optB88-vdW gives Nb2CAs (Pmc21) (at 4.5 GPa) a density of states within about 0.2 eV of the Fermi energy of 0.459 states/eV per atom.
DFT (r2SCAN) gives orthorhombic HfVTi2Si4 (Pmm2) a density of states within about 0.2 eV of the Fermi energy of 0.473 states/eV per atom.
DFT-PBEsol gives tetragonal NbTiN2 (P4/mmm) a density of states within about 0.2 eV of the Fermi energy of 0.441 states/eV per atom and a Fermi-surface average of v_F of 8.042 10⁵ m/s.
DFT-PBEsol predicts that orthorhombic CaSn (Cmcm) has a density of states within about 0.2 eV of the Fermi energy of 0.506 states/eV per atom.
Measurements on FePt (CuAuI type, P4/mmm) find an ordered moment of 2.8 μB (for Fe, 300 K, atomically ordered). DFT-PBEsol gives rhombohedral FePt (R-3m) a density of states within about 0.2 eV of the Fermi energy of 0.759 states/eV per atom, a Fermi-surface average of v_F of 4.436 10⁵ m/s, a spin polarisation in the vicinity of the Fermi level of -49.94 % and a max. atomic spin moment m_s of 2.819 μ_B.
vdW-DF-C09 predicts that orthorhombic PdNiSi2 (Pmn2_1) (-2% equibiaxial strain in (100)) has a density of states within about 0.2 eV of the Fermi energy of 0.242 states/eV per atom.
When Ag (fcc, Fm-3m) is measured, the shear modulus is 28 GPa and the Young's modulus is 76 GPa (annealed). DFT-PBE gives hcp Ag (P6_3/mmc) a density of states within about 0.2 eV of the Fermi energy of 0.283 states/eV per atom, a Fermi-surface average of v_F of 13.52 10⁵ m/s, a Hill shear modulus of 28.17 GPa, a Young's modulus (Voigt–Reuss–Hill average) of 76.60 GPa, an elastic constant C11 of 137.9 GPa and an elastic constant C12 of 81.35 GPa.
DFT-PBE gives monoclinic TiMo2NiSi4 (Pm) (-3% [100] uniaxial strain, lateral dimensions fixed) a density of states within about 0.2 eV of the Fermi energy of 0.485 states/eV per atom, a strain energy of 14.88 meV/atom and a longitudinal stress in uniaxial tension (+) or compression (−) of -11.44 GPa.
DFT-PBE predicts that Al4PN2Sb (Pmm2) has a density of states within about 0.2 eV of the Fermi energy of 0.134 states/eV per atom.
PW91 gives rhombohedral ordered Sn0.25Si0.25Ge0.5 (R3m) (-1% equibiaxial strain in (10-10)) a density of states within about 0.2 eV of the Fermi energy of 0.035 states/eV per atom.
RPBE gives orthorhombic WMo2 (Fmmm) (+1.5% biaxial strain in (001), no Poisson relaxation) a density of states within about 0.2 eV of the Fermi energy of 0.558 states/eV per atom and a Fermi-surface average of v_F of 7.277 10⁵ m/s.
DFT (LDA) gives orthorhombic CaTaNb2O6 (Amm2) a density of states within about 0.2 eV of the Fermi energy of 0.298 states/eV per atom.